{"formula": "La3H8", "sg": "Immm", "xc": "r2SCAN+rVV10, from the Fermi surface", "mean plasma frequency [eV]": 2.31}
{"formula": "Ca5Zn3", "sg": "I4/mcm", "xc": "r2SCAN+rVV10, from the Fermi surface", "mean plasma frequency [eV]": 3.11}
{"formula": "NiAs-type CoSb", "xc": "r2SCAN, from the Fermi surface", "mean plasma frequency [eV]": 5.51}
{"formula": "NbCoP", "sg": "Pnma", "xc": "PBEsol, from the Fermi surface", "mean plasma frequency [eV]": 2.59}
{"formula": "NdPt4B", "sg": "P6/mmm", "xc": "r2SCAN+rVV10, from the Fermi surface", "mean plasma frequency [eV]": 3.96}
{"formula": "LaNiSnH2", "sg": "P6_3/mmc", "xc": "r2SCAN+rVV10, from the Fermi surface", "mean plasma frequency [eV]": 3.83}
{"formula": "Zr2SeBr5", "sg": "Amm2", "xc": "r2SCAN, from the Fermi surface", "mean plasma frequency [eV]": 1.89}
{"formula": "α-TiO", "sg": "C2/m", "xc": "r2SCAN, from the Fermi surface", "mean plasma frequency [eV]": 0.86}
{"formula": "CsBaBi6", "sg": "R-3m", "xc": "r2SCAN, from the Fermi surface", "mean plasma frequency [eV]": 2.82}
{"formula": "Zr5TiTe2", "sg": "C2", "xc": "r2SCAN, from the Fermi surface", "mean plasma frequency [eV]": 1.40}
{"formula": "La3Ac3B2N7", "sg": "Cm", "xc": "r2SCAN+rVV10, from the Fermi surface", "mean plasma frequency [eV]": 1.38}
{"formula": "KAl2Ge", "sg": "P4/nmm", "xc": "r2SCAN, from the Fermi surface", "mean plasma frequency [eV]": 4.05}
{"formula": "mitrofanovite Pt3Te4", "xc": "r2SCAN, from the Fermi surface", "mean plasma frequency [eV]": 4.74}
{"formula": "Ti5Ru4Cu4", "sg": "I4/mmm", "xc": "r2SCAN, from the Fermi surface", "mean plasma frequency [eV]": 3.09}
{"formula": "RhAu3Cd4", "sg": "P4/mmm", "xc": "a sum over the Fermi surface (r2SCAN on LDA's structure, without spin-orbit coupling)", "mean plasma frequency [eV]": 6.26, "minimum plasma frequency over all directions [eV]": 4.79, "free-carrier plasma frequency along the direction where it is highest [eV]": 6.88, "rms Fermi velocity [10⁵ m/s]": 9.45, "electron mean free path–resistivity product λρ_0 [10⁻¹⁶ Ω m²]": 12.9, "(ρλ)_min (best transport axis) [10⁻¹⁶ Ω m²]": 10.7}
{"formula": "A15 V3Ir", "xc": "r2SCAN, from the Fermi surface", "mean plasma frequency [eV]": 3.93}
{"formula": "CaAu4Zn2", "sg": "I4/mmm", "xc": "r2SCAN+rVV10, from the Fermi surface", "mean plasma frequency [eV]": 5.56}
{"formula": "Sr2PtGaGe2", "sg": "P-6m2", "xc": "PBEsol, from the Fermi surface", "mean plasma frequency [eV]": 3.44}
{"formula": "KNa2NiSn3", "sg": "Cmcm", "xc": "r2SCAN+rVV10, from the Fermi surface", "mean plasma frequency [eV]": 2.33}
{"formula": "Y3C4Cl2", "sg": "C2/m", "xc": "r2SCAN+rVV10, from the Fermi surface", "mean plasma frequency [eV]": 3.59}
{"formula": "Ca3Hg4Po", "sg": "R3m", "xc": "r2SCAN, from the Fermi surface", "mean plasma frequency [eV]": 3.09}
{"formula": "CaGa", "sg": "Cmcm", "xc": "r2SCAN, from the Fermi surface", "mean plasma frequency [eV]": 4.17}
{"formula": "Pr2Pt8B", "sg": "Amm2", "xc": "r2SCAN+rVV10, from the Fermi surface", "mean plasma frequency [eV]": 3.49}
{"formula": "CaIr2Si2", "sg": "I4/mmm", "xc": "r2SCAN, from the Fermi surface", "mean plasma frequency [eV]": 4.56}